{"formula": "distorted cubic TaN(100), bare, with adsorbed InCl3", "case": "molecular adsorbate, areal density 0.65 nm⁻²", "xc": "rev-vdW-DF2", "remark": "partly dissociated, with a bond stretched by over 18%; the thin slab distorts; the surface is metastable, as it has a lower form; at best metastable, as a reacted form is lower in r2SCAN+rVV10", "shortest bond from adsorbate Cl to surface Ta [Å]": 2.47}
{"formula": "dication [Ru(NH2OH)(OH)(H2O)4]²⁺ in water", "case": "octahedral, doublet, ligand bound by 1 amine N, protonated at O on N; ligand, in any protonation state: hydroxylamine", "xc": "ωB97M-V/SMD//B3LYP-D4 with 12 explicit outer waters", "remark": "a structure keeps a stray imaginary mode", "total intrinsic atomic orbital charge on the outer waters [e]": 0.58}
{"formula": "PhSH adsorbed on bare Ru(0001)", "case": "coverage 0.99 per nm², reacted: split into C6H5S (on Ru) and H (on Ru), 1 S-H bond opened", "xc": "r2SCAN+rVV10", "remark": "this method missed its lab check; other products may be lower", "reactive adsorption energy from the gas (negative if exothermic) [eV]": -5.08}
{"formula": "otherwise H-covered 4H-SiC(0001) with bilayer steps", "case": "reaction SiCl4(g) → SiCl3* + Cl* (dissociative adsorption) at two neighbouring atoms of a step's edge (bare C and bare C), 2.62 nm² cell", "xc": "transition-state theory on r2SCAN+rVV10", "remark": "this method missed its lab check on barriers; a spin crossing wasn't calculated", "log10 of the rate of crossing the barrier in s⁻¹ (from the gas at 1 Torr, per free site, 1100 °C)": -4.0, "log10 of the rate of crossing the barrier in s⁻¹ (from the gas at 1 Torr, per free site, 1350 °C)": -3.1, "log10 of the rate of crossing the barrier in s⁻¹ (from the gas at 1 Torr, per free site, 1600 °C)": -2.5}